{"compound": "hexagonal Ti", "space_group": "P6/mmm", "method": "r2SCAN meta-GGA", "resistivity times mean free path, ρλ (in the basal plane) [10⁻¹⁶ Ω m²]": 19.32, "resistivity times mean free path, ρλ (along c) [10⁻¹⁶ Ω m²]": 21.49, "energy relative to the hcp structure [meV/atom]": -16.68}
{"compound": "rock-salt CaS", "space_group": "Fm-3m", "system": "-1.2% uniaxial strain along [001]", "method": "PET-OMAD-S (machine-learned potential)", "energy relative to the unstrained cell [meV/atom]": 1.348, "uniaxial stress, positive in tension [GPa]": -1.640}